First-principles data

According to rev-vdW-DF2, the reaction Ir(CH2CHCH2)(CO)3(g) + 1/2 O3(g) → Ir(s) + CH2CCH2(g) + 3 CO(g) + 1/2 O2(g) + 1/2 H2O(g) (remark: this method missed its lab check, putting depositions too far uphill) has an electronic contribution to the reaction energy of 1.39 eV, a reaction free energy at 200 °C with each gas at 1 bar of -1.27 eV, a reaction free energy at 300 °C with each gas at 1 bar of -1.77 eV and a reaction free energy at 400 °C with each gas at 1 bar of -2.27 eV. According to optB88-vdW//rev-vdW-DF2, the reaction CoCp(CO)2(g) + 5 O2(g) → Co(s) + 5 CO2(g) + 2 CO(g) + 5/2 H2(g) (remark: this method missed its lab check, putting depositions too far uphill) has an electronic contribution to the reaction energy of -18.79 eV, a reaction free energy at 200 °C with each gas at 1 bar of -21.17 eV, a reaction free energy at 300 °C with each gas at 1 bar of -21.59 eV and a reaction free energy at 400 °C with each gas at 1 bar of -22.01 eV. According to r2SCAN+rVV10//rev-vdW-DF2, the reaction TiBr4(g) + 4 SiH3CH3(g) → TiSi2(s) + 2 SiBr2(g) + 4 H2(g) + 4 CH4(g) (remark: this method missed its lab check, putting depositions too far uphill) has an electronic contribution to the reaction energy of 2.21 eV, a reaction free energy at 200 °C with each gas at 1 bar of -0.49 eV, a reaction free energy at 300 °C with each gas at 1 bar of -1.04 eV and a reaction free energy at 400 °C with each gas at 1 bar of -1.59 eV. At the rev-vdW-DF2 level, the reaction 2 WOCl4(g) + 3 HCHO(g) → W(s) + WO2Cl2(g) + 3 CO(g) + 6 HCl(g) (remark: this method missed its lab check, putting depositions too far uphill) shows an electronic contribution to the reaction energy of 3.12 eV, a reaction free energy at 200 °C with each gas at 1 bar of -0.69 eV, a reaction free energy at 300 °C with each gas at 1 bar of -1.38 eV and a reaction free energy at 400 °C with each gas at 1 bar of -2.06 eV.